Compound, Symmetry, Case, Functional, Remark, Result
tetragonal GaAgSiO₄, I4̄, holes, r2SCAN + SOC, "The holes are so heavy that they may hop rather than move in bands, which the calculation assumes", thermopower at 600 K for a doping level of 1e+18 cm⁻³ 833 μV/K; thermopower at 600 K for a doping level of 1e+19 cm⁻³ 635 μV/K; thermopower at 600 K for a doping level of 1e+20 cm⁻³ 436 μV/K; thermopower at 600 K for a doping level of 1e+21 cm⁻³ 238 μV/K
monoclinic C₁₂H₂₄CaCl₂N₆O₇, C2, holes, r2SCAN + SOC, -, thermopower at 600 K for a doping level of 1e+18 cm⁻³ 752 μV/K; thermopower at 600 K for a doping level of 1e+19 cm⁻³ 554 μV/K; thermopower at 600 K for a doping level of 1e+20 cm⁻³ 354 μV/K; thermopower at 600 K for a doping level of 1e+21 cm⁻³ 145 μV/K
orthorhombic SrSi₂O₅, Cmce, holes, r2SCAN + SOC, -, thermopower at 600 K for a doping level of 1e+18 cm⁻³ 726 μV/K; thermopower at 600 K for a doping level of 1e+19 cm⁻³ 527 μV/K; thermopower at 600 K for a doping level of 1e+20 cm⁻³ 330 μV/K; thermopower at 600 K for a doping level of 1e+21 cm⁻³ 138 μV/K
monoclinic AuNaSe₂, P2₁/c, electron carriers, r2SCAN + SOC, "The undoped crystal's own electrons and holes change the coefficient by 10 μV/K or more up to 10¹⁸ per cm³ at 900 K, and the second set's often at heavier doping and lower temperature too. Those values hang on the gap, and on giving electrons and holes the same relaxation time. r2SCAN usually makes a gap too narrow. HSE06 gives these bands a gap of 1.56 eV", thermopower at 600 K for a doping level of 1e+18 cm⁻³ -726 μV/K; thermopower at 600 K for a doping level of 1e+19 cm⁻³ -528 μV/K; thermopower at 600 K for a doping level of 1e+20 cm⁻³ -330 μV/K; thermopower at 600 K for a doping level of 1e+21 cm⁻³ -138 μV/K
monoclinic Ba₅Si₈O₂₁, C2/c, holes, r2SCAN + SOC, "The holes are so heavy that they may hop rather than move in bands, which the calculation assumes", thermopower at 600 K for a doping level of 1e+18 cm⁻³ 777 μV/K; thermopower at 600 K for a doping level of 1e+19 cm⁻³ 579 μV/K; thermopower at 600 K for a doping level of 1e+20 cm⁻³ 381 μV/K; thermopower at 600 K for a doping level of 1e+21 cm⁻³ 190 μV/K
monoclinic Ca₂NaIO₆, P2₁/c, holes, HSE06 + SOC, "The holes are so heavy that they may hop rather than move in bands, which the calculation assumes", thermopower at 600 K for a doping level of 1e+18 cm⁻³ 850 μV/K; thermopower at 600 K for a doping level of 1e+19 cm⁻³ 652 μV/K; thermopower at 600 K for a doping level of 1e+20 cm⁻³ 453 μV/K; thermopower at 600 K for a doping level of 1e+21 cm⁻³ 251 μV/K
orthorhombic ZnGeO₃, Pnma, electron carriers, HSE06 + SOC, -, thermopower at 600 K for a doping level of 1e+18 cm⁻³ -414 μV/K; thermopower at 600 K for a doping level of 1e+19 cm⁻³ -223 μV/K; thermopower at 600 K for a doping level of 1e+20 cm⁻³ -75 μV/K
Sr2VN3, C2/c, holes, HSE06 + SOC, -, thermopower at 600 K for a doping level of 1e+18 cm⁻³ 691 μV/K; thermopower at 600 K for a doping level of 1e+19 cm⁻³ 492 μV/K; thermopower at 600 K for a doping level of 1e+20 cm⁻³ 295 μV/K; thermopower at 600 K for a doping level of 1e+21 cm⁻³ 113 μV/K
trigonal Ca₂CN₂F₂, P3̄m1, electron carriers, HSE06 + SOC, -, thermopower at 600 K for a doping level of 1e+18 cm⁻³ -543 μV/K; thermopower at 600 K for a doping level of 1e+19 cm⁻³ -346 μV/K; thermopower at 600 K for a doping level of 1e+20 cm⁻³ -164 μV/K; thermopower at 600 K for a doping level of 1e+21 cm⁻³ -38 μV/K
tetragonal InCuSr₂O₃S, P4/nmm, electron carriers, HSE06 + SOC, -, thermopower at 600 K for a doping level of 1e+18 cm⁻³ -417 μV/K; thermopower at 600 K for a doping level of 1e+19 cm⁻³ -225 μV/K; thermopower at 600 K for a doping level of 1e+20 cm⁻³ -74 μV/K
Sr-åkermanite (Sr2MgSi2O7), P-421m, electrons, r2SCAN + SOC, -, thermopower at 600 K for a doping level of 1e+18 cm⁻³ -483 μV/K; thermopower at 600 K for a doping level of 1e+19 cm⁻³ -288 μV/K; thermopower at 600 K for a doping level of 1e+20 cm⁻³ -117 μV/K
triclinic NiY₆Br₁₀, P1̄, electron carriers, HSE06 + SOC, -, thermopower at 600 K for a doping level of 1e+18 cm⁻³ -645 μV/K; thermopower at 600 K for a doping level of 1e+19 cm⁻³ -449 μV/K; thermopower at 600 K for a doping level of 1e+20 cm⁻³ -258 μV/K; thermopower at 600 K for a doping level of 1e+21 cm⁻³ -87 μV/K
NaCa2Si3O8(OH), P-1, electrons, r2SCAN + SOC, -, thermopower at 600 K for a doping level of 1e+18 cm⁻³ -489 μV/K; thermopower at 600 K for a doping level of 1e+19 cm⁻³ -294 μV/K; thermopower at 600 K for a doping level of 1e+20 cm⁻³ -120 μV/K
monoclinic Ba₃Si₂P₄, C2/c, holes, r2SCAN + SOC, "The undoped crystal's own electrons and holes change the coefficient by 10 μV/K or more up to 10¹⁹ per cm³ at 900 K, and the second set's often at heavier doping and lower temperature too. Those values, of which some even have their sign reversed, hang on the gap, and on giving electrons and holes the same relaxation time. r2SCAN usually makes a gap too narrow. HSE06 gives these bands a gap of 1.24 eV", thermopower at 600 K for a doping level of 1e+18 cm⁻³ 668 μV/K; thermopower at 600 K for a doping level of 1e+19 cm⁻³ 473 μV/K; thermopower at 600 K for a doping level of 1e+20 cm⁻³ 278 μV/K; thermopower at 600 K for a doping level of 1e+21 cm⁻³ 96 μV/K
monoclinic BiS₂, C2/m, electron carriers, HSE06 + SOC, -, thermopower at 600 K for a doping level of 1e+18 cm⁻³ -555 μV/K; thermopower at 600 K for a doping level of 1e+19 cm⁻³ -361 μV/K; thermopower at 600 K for a doping level of 1e+20 cm⁻³ -196 μV/K; thermopower at 600 K for a doping level of 1e+21 cm⁻³ -79 μV/K
trigonal SnK₂As₂S₆, P3̄, electron carriers, r2SCAN + SOC, -, thermopower at 600 K for a doping level of 1e+18 cm⁻³ -516 μV/K; thermopower at 600 K for a doping level of 1e+19 cm⁻³ -320 μV/K; thermopower at 600 K for a doping level of 1e+20 cm⁻³ -145 μV/K; thermopower at 600 K for a doping level of 1e+21 cm⁻³ -36 μV/K